Computed values

cesium sulfamate [Pnma] by DFT-r2SCAN → electron effective mass m* 0.53 m_e
Co2MgBaF8 [P-1] by r²SCAN+U → electron effective mass m* 3.60 m_e